Simulation summary

compound, symmetry, functional, result
Hg5Se2Te3, I-4m2, PET-OMAD-S+D3(BJ) (machine-learned potential), E_f -0.07 eV per atom
chalcopyrite cadmium tin arsenide, -, PET-OMat-S (machine-learned potential), bulk modulus K 42 GPa